First-principles data

1. GaN, substitutional Cu impurity at the Ga site, charge 0, spin 1, about Cs symmetry, nucleus: Ga with 4 N at 1.94 to 1.96 Å, 3.18 Å from the atom with the most spin: r2SCAN on HSE06 geometries ⁶⁹Ga quadrupolar coupling constant CQ 5.32 MHz, net spin within the atom's Voronoi cell 0.003 electrons